DFT results

compound; space group; system; method; calculated VBM–CBM gap [eV]
In3GaS4; No. 156; fixed In3GaSe4 cell; DFT-HSE06; 1.12
Zr2B3; No. 63; +2% axial strain along [001] at fixed cross-section; DFT-PBEsol; 0.00
In6N4PAs; No. 156; -2% biaxial strain parallel to (0001); DFT-HSE06; 0.00
La4AsS7; P-4m2; -; r2SCAN+SOC; 0.00
Mg2Al6N; No. 225; -; DFT-HSE06; 0.00
Cd2SnZn2Te5; No. 9; -; DSH; 1.64
CsTaAs2O8; No. 12; -1% biaxial strain parallel to (010); DFT-HSE06; 4.99
Ba3Pb2Si2; No. 71; fixed Ba3Ge2Si2 cell; DFT-r2SCAN; 0.00